Computed values

Within r2SCAN, In1 P1 Ru2 in Pmmn, no. 59 is found to have a Drude plasma energy ħΩ_p of 3.68 eV, a Fermi velocity vF (rms) of 4.25 ×10⁵ m/s, a figure of merit ρ0λ of 17.0 ×10⁻¹⁶ Ω m², an ωp,min of 2.85 eV, a largest principal plasma frequency of 4.38 eV and a resistivity scaling figure of merit ρλ for the best axis of 12.2 ×10⁻¹⁶ Ω m².
Within r2SCAN, Ag3 Au1 Ca4 in P4/mmm, no. 123 is found to have a Drude plasma energy ħΩ_p of 6.05 eV, a Fermi velocity vF (rms) of 6.77 ×10⁵ m/s, a figure of merit ρ0λ of 10.3 ×10⁻¹⁶ Ω m², an ωp,min of 5.98 eV, a largest principal plasma frequency of 6.20 eV and a resistivity scaling figure of merit ρλ for the best axis of 10.2 ×10⁻¹⁶ Ω m².
Pd1 Pt3 Ru2 in P4/mmm, no. 123 was studied in r2SCAN, where its D_calc equals 16.9 g/cm^3.
Within r2SCAN, Ca1 Mg1 S2 in P4/mmm, no. 123 is found to have an effective mass of holes in the a–b plane of 0.91 m0 and a hole effective mass along c of 1.1 m0.
holmium aluminum borate in R32, no. 155 was studied in r²SCAN shifted to the HSE06 gap, where its refractive index in the long-wavelength limit equals 1.72, its electronic contribution to the dielectric constant equals 2.94, its n at 589 nm equals 1.73, its optical birefringence (λ → ∞) equals 0.060, its birefringence Δn at 589 nm equals 0.062 and its Abbe number equals 80.
Within r2SCAN, TiO(SO4) in Pnma is found to have an electron effective mass along [010] of 0.44 m0, an electron effective mass along c of 33 m0 and an electron effective mass along a of 50 m0.
Within r2SCAN, V2W3Al in C2/m is found to have an optical dielectric constant (real part, 633 nm) of 1.9 and an absorptive part ε2 of the complex permittivity for 633 nm light of 28.
Within r2SCAN, Y3Ni2Si3 in Cmcm is found to have a Vzz at the Ni nucleus of 2.58 ×10²¹ V/m², a quadrupole asymmetry parameter for nickel of 0.87, an abs(CQ) for Ni of 10.1 MHz and a highest Ni NQR frequency of 5.64 MHz.